DFT results

amorphous multicomponent oxide with In, Ga and Zn cations in a mole ratio of 3:2:1, random atom, defect-free / HSE06 ΔSCF on r2SCAN geometries (remark: not checked against measurements; a learned potential made the glass) / mean shift in O 1s core-electron binding energy (ΔCEBE) across 64 sites, measured from the oxygen average in the defect-free film: -0.05 eV / O 1s BE shift vs. the defect-free film's O mean (lowest of 64 sites): -0.93 eV / O 1s core-level binding energy shift relative to the O average in the defect-free film (maximum over 64 sites): 0.68 eV / 1σ of the O 1s CLS (N = 64 sites): 0.36 eV / O 1s core-level binding energy shift relative to the O average in the defect-free film, averaged over the 16 sites bonded to 2 In and 1 Ga: -0.07 eV / O 1s core-level binding energy shift relative to the O average in the defect-free film, averaged over the 6 sites bonded to 2 In and 2 Ga: 0.32 eV
a-Al$_{2}$O$_{3}$-coated a-InGaZnO$_{4}$, O atom (bonded to 1 Al at 1.76 Å, 1 Ga at 1.81 Å and 1 Zn at 2.04 Å; 4.7 Å from the defect's centre; 0.1 Å into the amorphous InGaZnO4 from the interface) at an O vacancy (charge 0; 0.2 Å into the amorphous InGaZnO4 from the interface) in a stack / r2SCAN ΔSCF on HSE06 geometries (remark: atoms' shifts narrowly missed their lab check; one small model of the interface) / O 1s chemical shift relative to the same atom in the absence of the defect: -0.05 eV
amorphous multicomponent oxide with In, Ga and Zn cations in a mole ratio of 10:1:1, O atom (neighbours Zn at 1.96 Å (which has 5 O), In at 2.11 Å (6 O), In at 2.13 Å (3 O); 3.06 Å from the defect) at an O vacancy with one H 3.6 Å away (charge -1; as H on metal; the missing O was bonded to 3 In and 1 Zn; the metals nearest to the vacant site are In at 1.7 Å, In at 2.0 Å, In at 2.3 Å, In at 3.5 Å and In at 3.9 Å) / r2SCAN ΔSCF (remark: not checked against measurements; a learned potential made the glass; it may ionize in a larger cell; metals trap two of the electrons, and in HSE06 such forms are almost never as stable as charge +1; without the cell's charged background, about 0.2 eV higher per unit of positive charge) / core-electron binding energy shift ΔCEBE of O 1s from the O mean in the defect-free film: -0.32 eV
(001)Si/SiO$_{2}$ structure, O atom (bonded to 2 Si at 1.62 to 1.65 Å with an angle of 137°; 2.3 Å from the defect's centre; 1.9 Å into the amorphous SiO2 from the interface) at a Si dangling bond (backed by three O) with added Br (charge 0; 2.9 Å into the amorphous SiO2 from the interface) in a stack / r2SCAN ΔSCF on HSE06 geometries (remark: atoms' shifts narrowly missed their lab check; one small model of the interface) / O 1s chemical shift relative to the same atom in the absence of the defect: 0.29 eV
amorphous multicomponent oxide with In, Ga and Zn cations in a mole ratio of 1:4:1, O atom (neighbours Ga at 1.80 Å (which has 4 O), Ga at 2.03 Å (3 O), In at 2.11 Å (5 O); 3.17 Å from the defect) at an O vacancy (charge 0; the missing O was bonded to 1 In and 3 Ga; nearest metals Ga at 1.5 Å, Ga at 2.0 Å, Ga at 2.4 Å, In at 2.5 Å and Ga at 3.2 Å) / LAK ΔSCF on r2SCAN geometries (remark: not checked against measurements; a learned potential made the glass) / core-electron binding energy shift ΔCEBE of O 1s from the O mean in the defect-free film: -0.25 eV
zinc-blende GaP (space group F-43m, #216), O$_{\mathrm{P}}$–Si$_{\mathrm{Ga}}$ center, charge 0, atom: O with 1 Si at 1.62 Å and 1 Ga at 1.97 Å, part of the defect / HSE06 ΔSCF on r2SCAN geometries (remark: such values missed their lab check; one k-point can split like atoms by about 0.3 eV) / O 1s XPS chemical shift vs. O on the P site (q = +1): -0.55 eV
amorphous Al2O3 between TiN(001) electrodes, added O atom (bonded to 2 Al at 1.86 to 1.91 Å and 1 Ti at 1.97 Å; 1.9 Å into the amorphous Al2O3 from the electrode's outer plane) at interstitial O (1.9 Å into the amorphous Al2O3 from the electrode's outer plane) in a stack / r2SCAN ΔSCF (remark: atoms' shifts narrowly missed their lab check; one small model of the interface; the stack has a lower, rebuilt form; includes a wider rearrangement of the stack; the shift's zero is unsure by a few tenths of an eV) / E$_{B}$(O 1s) − ⟨E$_{B}$⟩(O 1s in defect-free amorphous Al$_{2}$O$_{3}$, 3–5.5 Å from the metal): -2.17 eV
amorphous Al2O3 on amorphous InGaZn4O7, O atom (bonded to 1 H at 0.97 Å and 3 Al at 1.91 to 1.98 Å; bonded to the added H; 1.8 Å into the amorphous Al2O3 from the interface) at interstitial H (charge +1; 1.1 Å into the amorphous Al2O3 from the interface) in a stack / PBEsol ΔSCF on HSE06 geometries (remark: atoms' shifts narrowly missed their lab check; one small model of the interface) / O 1s core-level shift with respect to the mean binding energy in the interior of a-Al$_{2}$O$_{3}$ without the defect: 1.97 eV / initial-state O 1s CLS vs. the mean line of the defect-free a-Al$_{2}$O$_{3}$ interior: 1.61 eV / screening contribution to the O 1s binding-energy shift with respect to the average inside the a-Al$_{2}$O$_{3}$ without the defect: 0.36 eV
slab of GaN with SiO$_{2}$-covered polar faces, added O atom (bonded to 3 Ga at 1.92 to 1.95 Å; 1.4 Å into the GaN from the interface at the Ga face (0001) of GaN) at an N vacancy with added O (charge -1; 1.4 Å into the GaN from the interface at the Ga face (0001) of GaN) in a stack / PBEsol ΔSCF on HSE06 geometries (remark: atoms' shifts narrowly missed their lab check; one small model of the interface; includes this model's interface dipole) / O 1s core-level shift with respect to the mean binding energy in the interior of a-SiO$_{2}$ without the defect: -1.00 eV / initial-state O 1s CLS vs. the mean line of the defect-free a-SiO$_{2}$ interior: 0.93 eV / screening contribution to the O 1s binding-energy shift with respect to the average inside the a-SiO$_{2}$ without the defect: -1.93 eV
gallium zinc oxide (amorphous, 2 Ga per 1 Zn), O atom (neighbours Ga at 1.83 Å (which has 4 O), Ga at 1.90 Å (3 O), Zn at 2.09 Å (4 O); 2.79 Å from the defect) at interstitial H (charge -1; as H on metal; nearest metals Ga at 1.6 Å, Ga at 2.7 Å, Zn at 3.0 Å, Zn at 3.0 Å and Ga at 3.1 Å) / LAK ΔSCF on r2SCAN geometries (remark: not checked against measurements; a learned potential made the glass; usually not the lowest form at this charge; without the cell's charged background, about 0.2 eV higher per unit of positive charge) / core-electron binding energy shift ΔCEBE of O 1s from the O mean in the defect-free film: 0.03 eV
(001)Si/HfO$_{2}$ structure, O atom (bonded to 2 Si at 1.62 to 1.70 Å with an angle of 133°; 1.6 Å from the defect's centre; 0.1 Å into the Si from the interface) at a Si dangling bond (backed by two Si and one O) (charge +1; 0.9 Å into the Si from the interface) in a stack / PBEsol ΔSCF on HSE06 geometries (remark: atoms' shifts narrowly missed their lab check; one small model of the interface) / O 1s chemical shift relative to the same atom in the absence of the defect: 0.39 eV / O 1s core-level shift in the initial-state approximation, with respect to the same atom in the absence of the defect: 0.80 eV / O 1s chemical shift due to final-state effects, relative to the same atom in the defect-free system: -0.41 eV
fluorinated monoclinic HfO2(001), with 7.6 bridging F per nm², O atom (bonded to C, and to Hf of the surface) of intact adsorbed HCOOH, coverage 0.95 per nm² / PBEsol ΔSCF on r2SCAN+rVV10 geometries (remark: not checked against measurements; one of several forms of this termination; the surface is metastable, as it has a lower form) / O 1s core-electron binding energy shift (ΔCEBE) relative to O bound to C in an isolated HCOOH molecule: -0.28 eV
indium gallium oxide (amorphous, 1 In per 5 Ga), O atom (of those within 4 Å) whose 1s level changes most at an O vacancy holding two H (charge 0) / LAK ΔSCF on r2SCAN geometries (remark: not checked against measurements; a learned potential made the glass; some sites include a lasting rearrangement of the glass) / mean shift in O 1s core-electron binding energy (ΔCEBE) across 8 sites, measured from the oxygen average in the defect-free film: -0.25 eV / O 1s BE shift vs. the defect-free film's O mean (lowest of 8 sites): -0.71 eV / O 1s core-level binding energy shift relative to the O average in the defect-free film (maximum over 8 sites): 0.58 eV / 1σ of the O 1s CLS (N = 8 sites): 0.45 eV
hydroxyl-covered hexagonal La$_{2}$O$_{3}$(0001) bearing 10.0 OH groups per square nanometer, O atom (in C4H13N2OTi; bonded to H and Ti; accepting an H bond from O) of the adsorbed product of the step O-Ti(NMe2)3* + H2O → O-Ti(NMe2)2(OH)* + HNMe2 (earlier: Ti(NMe2)4 binds at O-H and loses NMe2 as HNMe2), coverage 0.83 per nm² / HSE06 ΔSCF on r2SCAN+rVV10 geometries (remark: not checked against measurements; one of several forms of this termination; the surface is metastable, as it has a lower form; the product may have lower forms; a little less sure, as it converged slowly) / O 1s binding energy shift relative to O bonded to 2 H in gas-phase H$_{2}$O: -5.01 eV
a-Al$_{2}$O$_{3}$-coated a-In$_{3}$GaZn$_{2}$O$_{8}$, O atom (bonded to 1 Zn at 1.98 Å and 3 In at 2.14 to 2.36 Å; 4.6 Å from the defect's centre; 2.5 Å into the amorphous In3GaZn2O8 from the interface) at an O vacancy (charge +2; 5.2 Å into the amorphous In3GaZn2O8 from the interface) in a stack / PBEsol ΔSCF on HSE06 geometries (remark: atoms' shifts narrowly missed their lab check; one small model of the interface; includes a wider rearrangement of the stack) / O 1s core-level shift with respect to the mean binding energy in the interior of a-In$_{3}$GaZn$_{2}$O$_{8}$ without the defect: 0.33 eV / initial-state O 1s CLS vs. the mean line of the defect-free a-In$_{3}$GaZn$_{2}$O$_{8}$ interior: 0.48 eV / screening contribution to the O 1s binding-energy shift with respect to the average inside the a-In$_{3}$GaZn$_{2}$O$_{8}$ without the defect: -0.15 eV
α-Al$_{2}$O$_{3}$, Ca$_{\mathrm{Al}}$–Hf$_{\mathrm{Al}}$ center, charge 0, atom: O with 2 Al at 1.84 to 1.86 Å, 1 Hf at 2.06 Å and 1 Ca at 2.36 Å, 2.1 Å from the defect / PBEsol ΔSCF on r2SCAN geometries (remark: such values missed their lab check) / O 1s binding energy shift with respect to the pristine bulk: -0.38 eV
monoclinic-phase (001) HfO$_{2}$ on top of a-SiO$_{2}$, O atom (bonded to 4 Hf at 2.08 to 2.27 Å; 2.6 Å from the defect's centre; 2.5 Å into the monoclinic HfO2 from the interface) at an O vacancy (charge +2; 3.4 Å into the monoclinic HfO2 from the interface) in a stack / PBEsol ΔSCF on HSE06 geometries (remark: atoms' shifts narrowly missed their lab check; one small model of the interface; atoms move off their sites; the defect has rebonded away from its first site) / O 1s CLS vs. the average BE in the defect-free m-HfO$_{2}$ interior: 0.96 eV / O 1s binding-energy shift excluding final-state screening, referenced to the average inside monoclinic HfO$_{2}$ without the defect: 0.85 eV / final-state term of ΔE$_{B}$(O 1s) relative to the mean E$_{B}$ inside defect-free monoclinic HfO$_{2}$: 0.11 eV
indium gallium oxide (amorphous, 1 In per 1 Ga), O atom (of those within 4 Å) whose 1s level changes most at an O vacancy holding one H (charge +1) / LAK ΔSCF on r2SCAN geometries (remark: not checked against measurements; a learned potential made the glass; without the cell's charged background, about 0.2 eV higher per unit of positive charge; some sites aren't minima in HSE06; some sites include a lasting rearrangement of the glass) / O 1s core-level binding energy shift relative to the O average in the defect-free film, averaged over the 3 sites bonded to 3 In and 1 Ga: 0.45 eV / O 1s core-level shift (CLS) averaged over the 4 sites with 4 In as bonded neighbours and referenced to the mean O binding energy in the defect-free film: 0.04 eV / O 1s core-level binding energy shift relative to the O average in the defect-free film, averaged over the 3 sites bonded to 1 In and 2 Ga: 0.07 eV
gallium zinc oxide (amorphous, 5 Ga per 1 Zn), O atom (neighbours Ga at 1.82 Å (which has 4 O), Ga at 1.84 Å (4 O), Zn at 1.99 Å (4 O)), defect-free, quenched sample 5 / HSE06 ΔSCF on r2SCAN geometries (remark: not checked against measurements; a learned potential made the glass) / core-electron binding energy shift ΔCEBE of O 1s from the O mean in the defect-free film: 0.05 eV
indium zinc oxide (amorphous, 1 In per 3 Zn), O atom (neighbours Zn at 1.96 Å (which has 4 O), Zn at 2.01 Å (4 O), Zn at 2.03 Å (4 O), In at 2.14 Å (5 O)), defect-free, quenched sample 7 / HSE06 ΔSCF on r2SCAN geometries (remark: not checked against measurements; a learned potential made the glass) / core-electron binding energy shift ΔCEBE of O 1s from the O mean in the defect-free film: 0.51 eV
model 2 of the amorphous SiO$_{2}$/amorphous InGaZnO$_{4}$ heterostructure, O atom (bonded to 1 H at 0.98 Å and 1 Si at 1.66 Å with an angle of 115°; bonded to the added H; 0.4 Å into the amorphous InGaZnO4 from the interface) at an O vacancy with added 2 H (charge +4; 0.2 Å into the amorphous SiO2 from the interface) in a stack / r2SCAN ΔSCF on HSE06 geometries (remark: atoms' shifts narrowly missed their lab check; one small model of the interface; atoms move off their sites; the passivant doesn't stay bonded at the defect) / O 1s core-level shift with respect to the mean binding energy in the interior of a-InGaZnO$_{4}$ without the defect: 4.03 eV
a-HfO$_{2}$-coated a-In$_{2}$O$_{3}$, O atom (bonded to 1 N at 1.31 Å and 2 In at 2.26 to 2.34 Å; bonded to the added N; 1.7 Å into the amorphous In2O3 from the interface) at an O vacancy with 2 N in place of 2 O beside it (charge +5; spin moment 1 μB; 0.7 Å into the amorphous In2O3 from the interface) in a stack / PBEsol ΔSCF on HSE06 geometries (remark: atoms' shifts narrowly missed their lab check; one small model of the interface; the mean of any spin-split line; includes a wider rearrangement of the stack; an unsure alignment; atoms move off their sites; the defect has rebonded away from its first site) / O 1s chemical shift relative to the same atom in the absence of the defect: 1.81 eV
indium gallium oxide (amorphous, 3 In per 1 Ga), hydroxyl's O at interstitial H (charge -1; with two electrons trapped on metals) / r2SCAN ΔSCF (remark: a learned potential made the glass; without the cell's charged background, about 0.2 eV higher per unit of positive charge; most sites may ionize in a larger cell; some sites aren't minima in HSE06; some sites include a lasting rearrangement of the glass; most sites are probably less stable than at charge +1) / O 1s core-level binding energy shift relative to the O average in the defect-free film, averaged over the 4 sites bonded to 1 In and 1 Ga: 0.72 eV
a-ZrO$_{2}$-coated a-Al$_{2}$O$_{3}$, O atom (bonded to 4 Al at 1.75 to 2.22 Å; 3.0 Å from the defect's centre; 2.2 Å into the amorphous Al2O3 from the interface) at an O vacancy (charge +2; 3.0 Å into the amorphous Al2O3 from the interface) in a stack / r2SCAN ΔSCF on HSE06 geometries (remark: atoms' shifts narrowly missed their lab check; one small model of the interface; includes a wider rearrangement of the stack) / O 1s chemical shift relative to the same atom in the absence of the defect: 0.88 eV